Simulation summary

HSE06 predicts that GaInNi₆N (space group F-43m) (remark: doubtful: it includes the strain energy of another functional's geometry) has a formation energy referenced to the Fm-3m phases of Ni₆In₂N and Ni₆Ga₂N of 15.55 meV per atom.